DFT results

[r2SCAN+U] NaMnCl3 (space group R-3): theoretical density = 2.62 g cm⁻³, energy above the convex hull of competing phases = 5 meV atom⁻¹; vs experimental value: density = 2.62 g/cm³ (ilmenite type, 293 K, immersion in toluene)
[DFT (PBE)] antiperovskite Lu3InN (space group Pm-3m): theoretical density = 10.56 g cm⁻³, energy above the convex hull of competing phases = -67 meV atom⁻¹, cohesive energy E_c = 4.98 eV per atom, N(E_F) = 0.39 per eV per atom
[r2SCAN meta-GGA] rhombohedral Co2Cr3MoO8 (space group R-3m): theoretical density = 5.57 g cm⁻³, energy above the convex hull of competing phases = 79 meV atom⁻¹, cohesive energy E_c = 5.42 eV per atom
[DFT (PBE)] Cs6NaBiTe (space group P-6): theoretical density = 3.38 g cm⁻³, cohesive energy E_c = 1.63 eV per atom